Within DFT (PBE), Zr2MoWO10 [Cm] (remark: doubtful: it includes the strain energy of another functional's geometry) is found to have a ΔHf of -2.63 eV per atom.
Within DFT (PBEsol), NiIrGe2 [Pmn21] (remark: doubtful: it includes the strain energy of another functional's geometry) is found to have a ΔHf of -0.38 eV per atom.
Al3Pb2SrGe3H3 [R3] was studied in PET-MAD-S 1.6 (machine-learned potential), where its ΔHf equals -0.09 eV per atom.
AlGaP2 [Cm] was studied in PET-OMAD-S (machine-learned potential), where its ΔHf equals -0.48 eV per atom.
CsCNO [Pnma] was studied in DFT (PBEsol), where its ΔHf equals -1.01 eV per atom.
GeSi3O8 [P3] was studied in PBE+D3 (remark: doubtful: it includes the strain energy of another functional's geometry), where its ΔHf equals -2.53 eV per atom.
As measured, GaPO4 (trigonal, P3121) has a formation enthalpy of -1413 kJ/mol. Within DFT (PBE), GaPO4 [C2221] (remark: doubtful: it includes the strain energy of another functional's geometry) is found to have a ΔHf of -2.05 eV per atom.
Within DFT (PBE), GaIn2Al3N6 [P1] is found to have a ΔHf of -0.71 eV per atom.
Ag8Rb2Te3Se3 [Pmm2] was studied in r2SCAN meta-GGA (remark: doubtful: it includes the strain energy of another functional's geometry), where its ΔHf equals -0.37 eV per atom.
A 2D slab of VBiSe4 [P2/m] (1-layer-thick film) was studied in DFT-LDA (remark: doubtful: it includes the strain energy of another functional's geometry), where its ΔHf equals -0.29 eV per atom.
Within DFT (PBEsol), MoWO6 [P4mm] is found to have a ΔHf of -2.09 eV per atom.
A 2D slab of SnZrS2Se2 [Pm] (1-layer-thick film) was studied in MACE-MPA-0 (machine-learned potential) (remark: doubtful: it includes the strain energy of another functional's geometry), where its ΔHf equals -0.85 eV per atom.
Within r²SCAN+D3(BJ)-ATM, BaCaHf2O6 [I-42m] is found to have a ΔHf of -3.64 eV per atom.
Within DFT (PBEsol), TiZrSi4 [Amm2] (remark: doubtful: it includes the strain energy of another functional's geometry) is found to have a ΔHf of -0.70 eV per atom.
Within LAK, SnHgNb3Ta3 [R3] (remark: doubtful: it includes the strain energy of another functional's geometry) is found to have a ΔHf of 0.15 eV per atom.
Within SevenNet-l3i5 (machine-learned potential), a 2D slab of NiPtS2 [R3m] (1-layer-thick film) (remark: doubtful: it includes the strain energy of another functional's geometry) is found to have a ΔHf of -0.12 eV per atom.
In3P2As [C2221] was studied in PBE+D3(BJ), where its ΔHf equals -0.19 eV per atom.
Within MACE-MPA-0 (machine-learned potential), a 2D slab of PtSnS4 [C2/m] (1-layer-thick film) (remark: doubtful: it includes the strain energy of another functional's geometry) is found to have a ΔHf of -0.36 eV per atom.
Within PET-MAD-S 1.6 (machine-learned potential), BaSeS [Cc] is found to have a ΔHf of -1.66 eV per atom.
Ga3In3SbAs5 [Cm] was studied in DFT-LDA, where its ΔHf equals -0.22 eV per atom.
La4HfZr3O14 [R-3m] was studied in DFT (PBE), where its ΔHf equals -3.50 eV per atom.
Within PET-OMat-S (machine-learned potential), Zr3CN2 [Immm] is found to have a ΔHf of -1.56 eV per atom.
InAlPO5 [P1] was studied in DFT (PBE) (remark: doubtful: it includes the strain energy of another functional's geometry), where its ΔHf equals -2.12 eV per atom.
As measured, SrF2 (Fm-3m) has a formation enthalpy of -1217 kJ/mol (fluorite). Within DFT (PBEsol), fluorite SrF2 [Fm-3m] (remark: doubtful: it includes the strain energy of another functional's geometry) is found to have a ΔHf of -3.95 eV per atom.